Computed values

Ga2O3 with an amorphous structure, nearest metal to an H on metal at an O vacancy holding one H (charge +1)
functional: HSE06 on r2SCAN geometries
remark: such values missed their lab check; a learned potential made the glass; some sites include a lasting rearrangement of the glass
average absolute value of e²qQ/h (C_Q) for ⁷¹Ga at 24 such sites occupied by gallium: 20.9 MHz
smallest absolute ⁷¹Ga NQCC (C_Q) across 24 sites where that atom is Ga: 7.1 MHz
absolute ⁷¹Ga C_Q (highest of 24 sites where that metal is Ga): 41.9 MHz
⁷¹Ga NMR C_Q magnitude spread (1σ, 24 sites where that atom is Ga): 8.1 MHz
mean magnitude of the ⁷¹Ga quadrupole coupling constant C_Q over the 14 sites bonded to 3 O and 1 H: 22.4 MHz
mean magnitude of the ⁷¹Ga quadrupole coupling constant C_Q over the 10 sites bonded to 4 O and 1 H: 18.8 MHz